Computed values

SrBa5Te2O12 (I4_1/a, no. 88), temperature: 400
functional: r2SCAN+rVV10
lattice thermal conductivity along the most conductive direction at 400 K (BTE, r2SCAN): 0.70 W m-1 K-1
direction-averaged phonon thermal conductivity of the isotopically pure crystal at 400 K from the Boltzmann transport equation with r2SCAN: 0.66 W m-1 K-1
relative weight of four-phonon processes in the scattering of heat-conducting phonons at 400 K (r2SCAN Boltzmann transport): 21.4 %
phonon mean free path at 50% cumulative lattice thermal conductivity at 400 K (BTE, r2SCAN): 2.4 nm
lattice thermal conductivity along the a axis at 400 K from the Boltzmann transport equation with r2SCAN: 0.70 W m-1 K-1
r2SCAN lattice thermal conductivity κ_L in the b direction at 400 K from the phonon Boltzmann equation: 0.70 W m-1 K-1